{"formula": "bare Ir(111) surface", "case": "band of the Si-H stretch of SiH bonded to three Ir (one mode per cell) at the reacting site after the step SiH3* → SiH2* + H* (earlier: SiH4 dissociates at its bond to H), cell area 1.0 nm²", "xc": "rev-vdW-DF2", "remark": "such values missed their lab check in r2SCAN+rVV10; one H had left the Si atom beforehand, which the equation doesn't show; the product may have lower forms", "harm. freq. [cm^-1]": 2145}
{"formula": "amorphous In-Zn-O with In:Zn = 1:3", "case": "In atom (bonded to 6 O at 2.10 to 2.37 Å), defect-free, melt-quenched sample 6", "xc": "r2SCAN with semicore states", "remark": "such values missed their lab check, which had only other elements; a learned potential made the glass; the sign means little, as η is near 1", "indium-115 quadrupolar coupling C_Q [MHz]": 253}